Calculated properties

crystal & system & method & remark & quadrupole interaction constant C_Q of the ⁷¹Ga nucleus [MHz] & η$_Q$ \\
\hline
low-density a-InGaZnO$_4$ model with ρ = 4.75 g·cm⁻³ & Ga atom (bonded to 4 O; 2.04 Å from the defect) at an O vacancy (charge +2; the missing O was bonded to 2 In and 1 Ga; nearest metals Ga at 2.0 Å, In at 2.4 Å, Zn at 2.8 Å, Ga at 2.8 Å and In at 2.8 Å) & DFT-r2SCAN & such values missed their lab check; a learned potential made the glass; includes a lasting rearrangement of the glass & -10.1 & 0.83 \\